DFT results

Zr<sub>15</sub>N<sub>16</sub> (P-1) / HSE06 / calculated electronic band gap 0.0 eV
Sr<sub>3</sub>MgPtO<sub>6</sub> (R-3c) / HSE06 / calculated electronic band gap 4.5 eV
CuPtF<sub>6</sub> (Cc) / HSE06 / calculated electronic band gap 3.6 eV
ordered SrAu<sub>2</sub>Sn<sub>0.5</sub>Si<sub>1.5</sub> (P-4m2) / r2SCAN / calculated electronic band gap 0.0 eV
Ba3OSe2 (C2/c) / HSE06 / calculated electronic band gap 3.6 eV
C<sub>14</sub>H<sub>14</sub>Cl<sub>2</sub>N<sub>2</sub>O<sub>4</sub>Zn (C2/c) / HSE06 / calculated electronic band gap 4.1 eV
Mn<sub>4</sub>CrTe<sub>8</sub> (C2/m) / HSE06 / calculated electronic band gap 0.0 eV
Sr<sub>2</sub>RhF<sub>8</sub> (C2/m) / HSE06 / calculated electronic band gap 2.3 eV
La<sub>2</sub>TmCuS<sub>5</sub> (Cmc2<sub>1</sub>) / r2SCAN (remark: 4f levels left out) / calculated electronic band gap 0.0 eV
PbAc<sub>2</sub>I<sub>2</sub> (R-3m) / HSE06 / calculated electronic band gap 0.7 eV
LiThAlSi<sub>2</sub> (I-4m2) / r2SCAN / calculated electronic band gap 0.0 eV
CaLaCuTe3 (Cmcm) / HSE06 / calculated electronic band gap 1.3 eV
ZnSn<sub>2</sub>Se<sub>4</sub> (C2) / HSE06 / calculated electronic band gap 0.5 eV
C<sub>16</sub>H<sub>14</sub>BrNO<sub>2</sub> (P2<sub>1</sub>) / HSE06 / calculated electronic band gap 4.7 eV
K<sub>3</sub>OsO<sub>4</sub>(OH)<sub>2</sub> (P2<sub>1</sub>/m) / HSE06 / calculated electronic band gap 2.1 eV
TlY(BO<sub>3</sub>)<sub>2</sub> (R-3) / HSE06 / calculated electronic band gap 3.9 eV
Hf<sub>3</sub>Zn<sub>2</sub>In (P4/mmm) / r2SCAN / calculated electronic band gap 0.0 eV
ZrIr<sub>6</sub>Zn<sub>5</sub> (Cmmm) / r2SCAN / calculated electronic band gap 0.0 eV
NaTbSi2O6 (P-1) / HSE06 (remark: 4f levels left out) / calculated electronic band gap 6.0 eV
PtZnGe (F-43m) / HSE06 / calculated electronic band gap 0.0 eV
Cu<sub>3</sub>O<sub>2</sub>Cl<sub>2</sub> (P-1) / HSE06 / calculated electronic band gap 2.6 eV
Fr5IBr4 (Immm) / HSE06 / calculated electronic band gap 4.5 eV
Li<sub>2</sub>Mn(HPO<sub>4</sub>)(PO<sub>4</sub>) (P2<sub>1</sub>) / HSE06 / calculated electronic band gap 3.4 eV
Ti<sub>2</sub>V<sub>2</sub>O<sub>7</sub> (P1) / HSE06 / calculated electronic band gap 2.0 eV